Calculated properties

a mean-field microkinetic model on rev-vdW-DF2 (worse than guessing on published processes) predicts that plasma-free ALD of Ni metal on Ni(111) by successive pulses of Ni(CO)$_4$, O$_3$ and H$_2$ (doses: 10 Pa for 2 s then 100 Pa for 10 s then 100 Pa for 10 s, with 5 s purges) (remark: this model missed its lab check; may miss an oxide, with no Hubbard U; the model has no sink for the precursor's carbon, so any that stays limits growth; saturation is unsure, as dense layers rebuild the surface; rests on which adsorbates are assumed to crowd each other; the film may be impure) has a lower limit of the ALD temperature window (scanned from 50 to 400 °C) of 50 °C. a mean-field microkinetic model on optB88-vdW//rev-vdW-DF2 (worse than guessing on published processes) predicts that thermal ALD of NiSi2 on Si-terminated NiSi2(111) from NiCp2, then SiH3N(CH3)2 (doses: 10 Pa for 2 s then 100 Pa for 10 s, with 5 s purges) (remark: this model missed its lab check; growth from the precursor alone may be false; the model has no sink for the precursor's carbon, so any that stays limits growth; the window has gaps) has a lower limit of the ALD temperature window (scanned from 50 to 400 °C) of 150 °C. a mean-field microkinetic model on rev-vdW-DF2 (worse than guessing on published processes) gives thermal ALD of Pt on Pt(111) from Pt(CH2CHCH2)2, then H2O2 (doses: 10 Pa for 2 s then 100 Pa for 10 s, with 5 s purges) (remark: this model missed its lab check; the precursor already loosens a ligand as it lands; the model has no sink for the precursor's carbon, so any that stays limits growth; saturation is unsure, as dense layers rebuild the surface; the precursor may go on decomposing, so the real window may end far lower; the film may be impure; near this end, growth that counts as self-limited may still rise with the dose) a lower limit of the ALD temperature window (scanned from 50 to 400 °C) of 275 °C. a mean-field microkinetic model on optB88-vdW//rev-vdW-DF2 (worse than guessing on published processes) gives thermal ALD of copper on the (111) surface of Cu from [Cu(N,N'-dimethylacetamidinate)]2 and then HCOOH (doses: 10 Pa for 2 s then 100 Pa for 10 s, with 5 s purges, Me-amd: N,N'-dimethylacetamidinate) (remark: this model missed its lab check; the precursor already loosens a ligand as it lands; the model has no sink for the precursor's carbon, so any that stays limits growth) a lower limit of the ALD temperature window (scanned from 50 to 400 °C) of 50 °C.